First-principles data

formula, symmetry, case, functional, result
Ti4GaC3, P6_3/mmc, +2% biaxial strain in the (0001) plane, BEEF-vdW, N(E) within ~0.4 eV of EF 0.274 states/eV per atom
Co6PtPd, Cm, -, r2SCAN meta-GGA, computed energy band gap 0.00 eV